Simulation summary

Crystal	Space group	Method	Remark	Bulk modulus K [GPa]	observed
Tl2PBi	I-42d	PET-OMAD-S (machine-learned potential)	-	38	-
Cs2Ni2CoS4	Fmmm	MACE-MPA-0 (machine-learned potential)	doubtful: it relaxed to a cell whose proportions differ from the given one's by over 8%	22	-
HfTiMoAg	P4mm	PET-OMat-S (machine-learned potential)	-	122	-
K3SH	Pm-3m	DFT (r2SCAN)	-	20	-
ordered Cs0.5Na0.5MgAs	P4mm	DFT-PBEsol	-	22	-
Mn3Pb	P4mm	DFT (r2SCAN)	-	58	-
ordered Ga0.5Al1.5BP3	P3m1	PET-OMAD-S (machine-learned potential)	-	98	-
ScY3Ga2N6	P3m1	MACE-MPA-0+D3(BJ) (machine-learned potential)	-	108	-
hexagonal diamond (carbon)	-	DFT (r2SCAN)	-	451	C (diamond, Fd-3m): bulk modulus 420 GPa (single crystal)
Zr6PtZn	Pm-3	MACE-MPA-0 (machine-learned potential)	-	106	-
BaPtAl2	R3m	PET-OMat-S (machine-learned potential)	-	55	-
YAg2Si2	I4/mmm	BEEF-vdW	-	95	-
Zn2OCl2	P-3m1	rVV10	-	45	-
NbAlCo4	F-43m	DFT (r2SCAN)	doubtful	189	-
ordered AlAs0.5P0.5	C222	PET-OMat-S (machine-learned potential)	-	74	-
HgZn2Te3	Imm2	GAM	-	31	-
YPtGe	P63mc	DFT-PBEsol	-	115	-
In6AlAs6Sb	R3m	MACE-MPA-0 (machine-learned potential)	-	50	-
Cu2CdSiS2Te2	C2	BEEF-vdW	-	53	-
Zr2PdNi3Al2	P3m1	MACE-MPA-0 (machine-learned potential)	-	147	-
CaMgCd2O4	Cmmm	DFT-PBEsol	-	138	-
CsNa2Sc3Se6	Cm	DFT-PBEsol	-	43	-
Mg2NiN2	Fmmm	DFT-PBEsol	doubtful: it relaxed to a cell whose proportions differ from the given one's by over 8%	124	-
Nb4V3Mo2	P-3m1	DFT-PBEsol	-	204	-